NbWTe4 (space group P-6m2, hexagonal), neutral Nb vacancy defect, pure-element reservoirs, 24-atom supercell by PET-OMat-S (machine-learned potential) (remark: doubtful: it includes the strain energy of another functional's geometry) → ΔE_f 2.3 eV
HfNbCN (space group R3m, rhombohedral), neutral antisite Hf on the Nb sublattice, pure-element reservoirs, 28-atom supercell by r2SCAN+SOC (remark: doubtful: it includes the strain energy of another functional's geometry) → ΔE_f -1.3 eV
sinoite (Si2N2O), neutral Cu interstitial defect, pure-element reservoirs, 30-atom supercell by MACE-MPA-0 (machine-learned potential) → ΔE_f 2.7 eV
TaWMo (space group I4mm, tetragonal), neutral antisite Mo on the Ta sublattice, pure-element reservoirs, 27-atom supercell by DFT-LDA (remark: doubtful: it includes the strain energy of another functional's geometry) → ΔE_f 0.5 eV